Simulation summary

Within r2SCAN, the Ru-Ru pair (Ru on Cu's site) in Cu (Fm-3m) (108-site supercell, 3.64 Å apart, on lattice sites 3.57 Å apart, sharing 4 host neighbours) is found to have a μ(Ru) of 0.00 μB.